Simulation summary

## Si(111), with one H on each top Si atom, etch step (*Si)SiH3 + H2O(g) → *SiH + SiH3(OH)(g) (H2O breaking the last Si-Si back bond), 1.15 nm² cell
RPBE//r2SCAN+rVV10 results
remark: not checked against measurements
adsorption energy before reaction (negative if bound): 0.06 eV
net reaction energy including product desorption, relative to the separated reactants: -0.55 eV
ΔE_rxn (separated reactants → adsorbed products, before desorption): -0.40 eV
desorption energy of the volatile product: -0.14 eV

## hydroxylated (101) surface of α-cristobalite SiO2, 4.9 OH nm⁻², all single silanols, reaction O-MoCl4* + AlEt3 → O-MoEtCl3* + AlEt2Cl (ligand swap with a co-reactant; following O-H* + MoCl5 → O-MoCl4* + HCl; the grafted Mo is bonded to one O of the surface), A = 1.63 nm² per surface cell
r2SCAN+rVV10 results
remark: not checked against measurements
adsorption energy before reaction (negative if bound): -1.58 eV
overall reaction energy, from separated reactants to separated products: -1.04 eV
energy of the separated products relative to the separated reactants, at the best site found: -1.09 eV
ΔE_rxn from the separated reactants to the adsorbed products, prior to desorption: -2.39 eV
desorption energy of the gas-phase product: 1.35 eV